the gas-phase ion-pair formation e⁻ + Pt(OH)(dmap) → Pt(dmap)⁺ + OH⁻ + e⁻ (dmap: 1-dimethylamino-2-propoxo) was studied in PBE0-D3(BJ)//ωB97X-D3(BJ) (remark: not checked against measurements), where its minimum energy thermochemically required for the reaction at 0 K equals 8.65 eV. Within B2GP-PLYP-D3(BJ)//ωB97X-D3(BJ), the gas-phase dissociative ionization e⁻ + HfF(NMe2)2 → HfF(NMe2) + NMe2⁺ (rearranged) + 2 e⁻ (remark: not checked against measurements) is found to have a minimum energy thermochemically required for the reaction at 0 K of 9.60 eV. Within PBE0-D3(BJ)//ωB97X-D3(BJ), the gas-phase dissociative ionization e⁻ + GaCl(NMe2) → GaCl + NMe2⁺ (rearranged) + 2 e⁻ (remark: not checked against measurements) is found to have a minimum energy thermochemically required for the reaction at 0 K of 6.70 eV. Within PBE0-D3(BJ)//ωB97X-D3(BJ), the gas-phase ion-pair formation e⁻ + MoCl5(OSiMe3) → MoCl4(OSiMe3)⁺ + Cl⁻ + e⁻ (remark: not checked against measurements) is found to have a minimum energy thermochemically required for the reaction at 0 K of 6.23 eV. Within ωB97M-V//ωB97X-D3(BJ), the gas-phase ion-pair formation e⁻ + Nb(iPr)F4 → Nb(iPr)F3⁺ + F⁻ + e⁻ (remark: not checked against measurements) is found to have a minimum energy thermochemically required for the reaction at 0 K of 9.15 eV. Within CCSD(T)//ωB97X-D3(BJ), the gas-phase electron-impact dissociative ionization e + ReBr5 → ReBr4⁺ + Br + 2e (remark: not checked against measurements) is found to have a minimum energy thermochemically required for the reaction at 0 K of 9.86 eV. the gas-phase dissociative ionization e⁻ + BMe2(CH2SiMe3) → BMe(CH2SiMe3)⁺ + CH3 + 2 e⁻ was studied in r2SCAN-D4//ωB97X-D3(BJ) (remark: not checked against measurements), where its minimum energy thermochemically required for the reaction at 0 K equals 9.57 eV. Within B2GP-PLYP-D3(BJ)//ωB97X-D3(BJ), the gas-phase dissociative ionization e⁻ + Zr(OMe)4(PH3) → Zr(OMe)4⁺ + PH3 + 2 e⁻ (remark: not checked against measurements) is found to have a minimum energy thermochemically required for the reaction at 0 K of 9.20 eV. the gas-phase dissociative ionization e⁻ + Zr(tBu)(OMe)3 → Zr(tBu)(OMe)2⁺ + OCH3 + 2 e⁻ was studied in r2SCAN-D4//ωB97X-D3(BJ) (remark: not checked against measurements), where its minimum energy thermochemically required for the reaction at 0 K equals 10.20 eV. the gas-phase ion-pair formation e⁻ + SiCl3(OSiMe3) → SiCl2(OSiMe3)⁺ + Cl⁻ + e⁻ was studied in CCSD(T)//ωB97X-D3(BJ) (remark: not checked against measurements), where its minimum energy thermochemically required for the reaction at 0 K equals 8.27 eV. dissociative electron capture by gaseous PCl2(NiPr2) to give PCl(NiPr2) + Cl⁻ was studied in r2SCAN-D4//ωB97X-D3(BJ) (remark: not checked against measurements), where its minimum energy thermochemically required for the reaction at 0 K equals -0.12 eV. the gas-phase dissociative electron attachment e⁻ + SiCpH3 → SiCpH2⁻ + H was studied in ωB97M-V//ωB97X-D3(BJ) (remark: not checked against measurements), where its minimum energy thermochemically required for the reaction at 0 K equals 2.25 eV. Within CCSD(T)//ωB97X-D3(BJ), the gas-phase dissociative electron attachment e⁻ + CoCl2(NHMe2) → CoCl(NHMe2) + Cl⁻ (remark: not checked against measurements) is found to have a minimum energy thermochemically required for the reaction at 0 K of 0.26 eV. Within B2GP-PLYP-D3(BJ)//ωB97X-D3(BJ), the gas-phase ion-pair formation e⁻ + SeCl(SMe) → SeCl⁻ + SMe⁺ (rearranged) + e⁻ (remark: not checked against measurements) is found to have a minimum energy thermochemically required for the reaction at 0 K of 7.94 eV. Within r2SCAN-D4//ωB97X-D3(BJ), the gas-phase dissociative ionization e⁻ + Sc(vinyl)3 → Sc(vinyl)2⁺ + C2H3 + 2 e⁻ (remark: not checked against measurements) is found to have a minimum energy thermochemically required for the reaction at 0 K of 8.88 eV. Within CCSD(T)//ωB97X-D3(BJ), the gas-phase ion-pair formation e⁻ + AlCl2(OSiMe3) → AlCl(OSiMe3)⁺ (rearranged) + Cl⁻ + e⁻ (remark: not checked against measurements) is found to have a minimum energy thermochemically required for the reaction at 0 K of 8.35 eV. Within B2GP-PLYP-D3(BJ)//ωB97X-D3(BJ), the gas-phase dissociative ionization e⁻ + PtHMe(cod) → PtMe(cod) + H⁺ + 2 e⁻ (cod: 1,5-cyclooctadiene) (remark: not checked against measurements) is found to have a minimum energy thermochemically required for the reaction at 0 K of 17.03 eV. Within B2GP-PLYP-D3(BJ)//ωB97X-D3(BJ), the gas-phase dissociative ionization e⁻ + PtCl2(tmeda) → PtCl2 + tmeda⁺ + 2 e⁻ (tmeda: tetramethylethylenediamine) (remark: not checked against measurements) is found to have a minimum energy thermochemically required for the reaction at 0 K of 10.65 eV. Within r2SCAN-D4//ωB97X-D3(BJ), the gas-phase dissociative ionization e⁻ + Ti(NMe2)3(OSiH3) → Ti(NMe2)3⁺ + SiH3O + 2 e⁻ (remark: not checked against measurements) is found to have a minimum energy thermochemically required for the reaction at 0 K of 10.78 eV. the gas-phase dissociative electron attachment e⁻ + FeCpH(CO) → FeCp(CO) + H⁻ was studied in CCSD(T)//ωB97X-D3(BJ) (remark: not checked against measurements; some of this molecule's thresholds have a large triples correction), where its minimum energy thermochemically required for the reaction at 0 K equals 1.65 eV. the gas-phase dissociative ionization e⁻ + IrCp(vtms)(CO) → Ir(vtms)(CO)⁺ (rearranged) + Cp + 2 e⁻ (vtms: vinyltrimethylsilane) was studied in B2GP-PLYP-D3(BJ)//ωB97X-D3(BJ) (remark: not checked against measurements), where its minimum energy thermochemically required for the reaction at 0 K equals 10.94 eV. the gas-phase dissociative ionization e⁻ + Mo(C2Me2)(CO)5 → Mo(C2Me2)(CO)4⁺ + CO + 2 e⁻ (C2Me2: 2-butyne) was studied in r2SCAN-D4//ωB97X-D3(BJ) (remark: not checked against measurements), where its minimum energy thermochemically required for the reaction at 0 K equals 8.51 eV. Within PBE0-D3(BJ)//ωB97X-D3(BJ), the gas-phase dissociative electron attachment e⁻ + La(OH)(OiPr)2 → La(OH)(OiPr)⁻ + OiPr (remark: not checked against measurements) is found to have a minimum energy thermochemically required for the reaction at 0 K of 3.95 eV. the gas-phase dissociative electron attachment e⁻ + LaEt2(NH2) → LaEt(NH2) + C2H5⁻ was studied in PBE0-D3(BJ)//ωB97X-D3(BJ) (remark: not checked against measurements), where its minimum energy thermochemically required for the reaction at 0 K equals 2.86 eV. Within r2SCAN-D4//ωB97X-D3(BJ), the gas-phase dissociative ionization e⁻ + SeMe(NiPr2) → SeMe + NiPr2⁺ (rearranged) + 2 e⁻ (remark: not checked against measurements) is found to have a minimum energy thermochemically required for the reaction at 0 K of 6.48 eV. Within ωB97M-V//ωB97X-D3(BJ), the gas-phase dissociative electron attachment e⁻ + InMe3(C2H4) → InMe2(C2H4)⁻ (as loosely held pieces) + CH3 (remark: not checked against measurements) is found to have a minimum energy thermochemically required for the reaction at 0 K of 1.69 eV. Within B2GP-PLYP-D3(BJ)//ωB97X-D3(BJ), the gas-phase ion-pair formation e⁻ + ScCl2(NiPr2) → ScCl(NiPr2)⁺ (rearranged) + Cl⁻ + e⁻ (remark: not checked against measurements) is found to have a minimum energy thermochemically required for the reaction at 0 K of 7.49 eV. the gas-phase dissociative ionization e⁻ + MoO2Cl(NMe2) → MoOCl(NMe2)⁺ + O + 2 e⁻ was studied in CCSD(T)//ωB97X-D3(BJ) (remark: not checked against measurements; some of this molecule's thresholds have a large triples correction), where its minimum energy thermochemically required for the reaction at 0 K equals 13.96 eV. the gas-phase ion-pair formation e⁻ + SiF3(hmds) → SiF3⁻ + hmds⁺ (rearranged) + e⁻ (hmds: bis(trimethylsilyl)amido) was studied in PBE0-D3(BJ)//ωB97X-D3(BJ) (remark: not checked against measurements), where its minimum energy thermochemically required for the reaction at 0 K equals 8.49 eV. the gas-phase dissociative ionization e⁻ + V(NMe2)3 → V(NMe2)2 + NMe2⁺ (rearranged) + 2 e⁻ was studied in r2SCAN-D4//ωB97X-D3(BJ) (remark: not checked against measurements), where its minimum energy thermochemically required for the reaction at 0 K equals 9.01 eV. Within ωB97M-V//ωB97X-D3(BJ), the gas-phase dissociative ionization e⁻ + Zr(OMe)4(NCMe) → Zr(OMe)3(NCMe) + OCH3⁺ (rearranged) + 2 e⁻ (NCMe: acetonitrile) (remark: not checked against measurements) is found to have a minimum energy thermochemically required for the reaction at 0 K of 11.34 eV. the gas-phase dissociative ionization e⁻ + WCl4(NH2) → WCl3(NH2)⁺ + Cl + 2 e⁻ was studied in CCSD(T)//ωB97X-D3(BJ) (remark: not checked against measurements), where its minimum energy thermochemically required for the reaction at 0 K equals 10.70 eV.